optB88-vdW predicts that Te on the S site (TeS) (site 1 of 5) in PtSn3S5Se3 [Pm, monoclinic] (1 in 10) (remark: doubtful: it includes the strain energy of another functional's geometry) has an energy of substitution of 0.89 eV. vdW-DF2 gives a (010)-oriented PbCl2-type EuCl2 surface (4.4 Å film) (remark: doubtful: it includes the strain energy of another functional's geometry) a specific surface energy of 0.15 J/m². HSE06 gives a neutral Ga vacancy (site 2 of 2) in MgRh4ZnGa2 [P4/mmm] (32-atom cell) a DOS within ~0.4 eV of E_F of 0.305 states/eV per atom. r2SCAN+rVV10 gives the (100) surface plane of iron cobalt silicide Fe2Co5Si [Pbam, orthorhombic] (12.0 Å film) a work function φ of 4.30 eV.